Task: estimate the ωB97M-V//r²SCAN+rVV10 result for the reaction Al* + F* + SiBr4(g) → AlBr* + SiFBr3(g) at a top Al atom (originally bonded to 5 F) on AlF3 in amorphous form (1.39 nm² slab cell) (remark: not checked against measurements; one site of one small amorphous model).
Answer: reaction energy ΔE for taking up the ligand -0.21 eV

Task: estimate the RPBE//r²SCAN+rVV10 result for the reaction In(acac)2* + F* + Hacac(g) → In(acac)3* + HF(g) at a top In atom (originally bonded to 3 O and 3 F) on fluorinated bixbyite In2O3(111), with 3.4 F per nm² (1.78 nm² cell) (remark: not checked against measurements; a state may be metastable).
Answer: reaction energy ΔE for taking up the ligand 2.02 eV

Task: estimate the rev-vdW-DF2//r²SCAN+rVV10 result for the reaction AlH* + F* + SiH4(g) → AlH2* + SiH3F(g) at a top Al atom (originally bonded to 3 F and 3 O) on fluorinated α-Al2O3(0001), with 10.2 F per nm² (in a rebuilt form of the surface, 1.37 nm² cell) (remark: not checked against measurements; a state may be metastable; the starting site has a lower form; the surface has many rebuilt forms, and lower ones may exist).
Answer: reaction energy ΔE for taking up the ligand 1.40 eV

Task: estimate the r²SCAN+rVV10 result for the reaction Ga* + F* + SiCl4(g) → GaCl* + SiFCl3(g) at a top Ga atom (originally bonded to 3 F and 2 O) on β-Ga2O3(010) slab with a fluorinated surface holding 11.6 F per nm² (1.37 nm² slab cell) (remark: not checked against measurements; the surface is metastable, as it has a lower form).
Answer: reaction energy ΔE for taking up the ligand -0.93 eV

Task: estimate the ωB97M-V//r²SCAN+rVV10 result for the reaction Hf(CH3)2* + F* + Al(CH3)3(g) → Hf(CH3)3* + AlF(CH3)2(g) at a top Hf atom (originally bonded to 6 F) on HfF4 in amorphous form (1.39 nm² slab cell) (remark: not checked against measurements; one site of one small amorphous model).
Answer: reaction energy ΔE for taking up the ligand 0.71 eV

Task: estimate the RPBE//r²SCAN+rVV10 result for the reaction Hf* + F* + Hacnac(g) → Hf(acnac)* + HF(g) (acnac = 4-iminopent-2-en-2-olate) at a top Hf atom (originally bonded to already come out onto the surface, 6.3 Å from its site, and has 6 F) on fluorinated monoclinic HfO2(-111), with 18.3 F per nm² (in a rebuilt form of the surface, 1.31 nm² cell) (remark: not checked against measurements; the surface has many rebuilt forms, and lower ones may exist; the surface is metastable, as it has a lower form).
Answer: reaction energy ΔE for taking up the ligand 0.92 eV

Q: What does ωB97M-V//r²SCAN+rVV10 give for the reaction Hf(CH3)* + F* + CH4(g) → Hf(CH3)2* + HF(g) at a top Hf atom (originally bonded to 6 F) on HfF4(100) (1.52 nm² cell) (remark: not checked against measurements)?
A: The reaction energy ΔE for taking up the ligand is 2.52 eV.

Task: estimate the ωB97M-V//r²SCAN+rVV10 result for the reaction Zn(hfac)* + F* + Hhfac(g) → Zn(hfac)2* + HF(g) at a top Zn atom (originally bonded to 4 F and 1 O) on fluorinated wz-ZnO(10-10), 11.9 F nm⁻² (1.34 nm² slab cell) (remark: not checked against measurements; the surface is metastable, as it has a lower form).
Answer: reaction energy ΔE for taking up the ligand -0.66 eV